Calculations on a Si$_{\mathrm{Al}}$ center in orthorhombic Sc$_{5}$In$_{2}$Al in No. 69 (substitution level 1/4) with HSE06 yield an energy of substitution of -0.15 eV.
Calculations on a Zn$_{\mathrm{In}}$ center (site 1 of 3) in orthorhombic YSc$_{2}$In$_{3}$N$_{6}$ in No. 25 (substitution level 1/6) with HSE06 (remark: doubtful: it includes the strain energy of another functional's geometry) yield an energy of substitution of 1.60 eV.
Calculations on a neutral V$_{\mathrm{N}}$ center (next to 3 In and 3 Y) in trigonal YSc$_{3}$In$_{2}$N$_{6}$ in No. 164 (36-atom supercell, referenced to the pure elements) with PET-OMat-S (machine-learned potential) yield an E$_{form}$ of 2.29 eV.
Calculations on a (11$\bar{2}$0)-oriented surface of trigonal CsRbZn$_{2}$P$_{2}$ in No. 164 (4.1 Å slab) with r2SCAN+D3(BJ)-ATM yield an ionization energy of 2.98 eV.
Calculations on a (0001)-oriented surface of trigonal Ir$_{2}$Rh in No. 164 (19.8 Å slab) with vdW-DF yield a DOS near E$_{F}$ (about ±0.2 eV) of 1.341 states/eV per atom.
With PBEsol, we obtain for tetragonal Hf$_{2}$Ni$_{2}$Sn in No. 136 an average volume per atom of 16.3 Å^3/atom.
With r2SCAN+SOC, we obtain for a Bi$_{\mathrm{Nb}}$ center (site 1 of 3) in hexagonal Nb$_{6}$CN$_{5}$ in No. 187 (substitution level 1/24) an energy of substitution of 6.98 eV.
Calculations on a neutral V$_{\mathrm{Ni}}$ center in hexagonal RuNi$_{2}$Cu in No. 187 (36-atom supercell, referenced to the pure elements) with r²SCAN yield an E$_{form}$ of 1.56 eV.
With HISS, we obtain for a (001)-oriented surface of orthorhombic K$_{2}$TlCl$_{3}$ in No. 71 (13.3 Å slab) an ionization energy of 5.96 eV.
Calculations on BaAu2GeTe4 in I222 with HSE06 (remark: doubtful) yield a calculated largest gap near E$_{F}$ of 0.412 eV.
Calculations on a Si$_{\mathrm{Ge}}$ center in tetragonal HfGeO$_{4}$ in No. 141 (substitution level 1/8) with r²SCAN yield a calculated largest gap near E$_{F}$ of 5.155 eV and a calculated highest occupied to lowest unoccupied eigenvalue gap of 5.155 eV.
With PBEsol, we obtain for monoclinic Ca$_{2}$MgRh$_{2}$ in No. 12 an average volume per atom of 20.8 Å^3/atom.